A Sn atom (in C8H26N4Sn; bonded to 4 N, and to Ge of the surface) of reacted Sn(NMe2)4 (turned into C8H26N4Sn (with H2 from the slab, on Ge)) on Si0.5Ge0.5(100) with all dimers as OH–Si–Ge–H, alternating in orientation along the row (coverage 0.82 per nm²) was studied in r2SCAN+rVV10 (remark: one random arrangement of the alloy; other products may be lower), where its minimum Sn–N bond length equals 2.05 angstrom, its longest Sn-N bond distance equals 2.44 angstrom, its tin–germanium bond distance to the surface equals 2.72 angstrom and its vertical offset Δz from the highest non-H atom of the pre-adsorption surface equals 1.2 angstrom.

Within r2SCAN+rVV10, a Sn atom (in C6H18N3Sn; bonded to 3 N, and to O of the surface) of the adsorbed product of the step O-H* + Sn(NMe2)4 → O-Sn(NMe2)3* + HNMe2 on a-SiO2 with OH coverage of 4.1 nm⁻² (coverage 0.69 per nm²) (remark: one small patch, and a learned potential made the glass; the surface is metastable, as it has a lower form; the product may have lower forms) is found to have a minimum Sn–N bond length of 2.00 angstrom, a longest Sn-N bond distance of 2.06 angstrom, a tin–oxygen bond distance to the surface of 2.01 angstrom and a vertical offset Δz from the highest non-H atom of the pre-adsorption surface of 0.8 angstrom.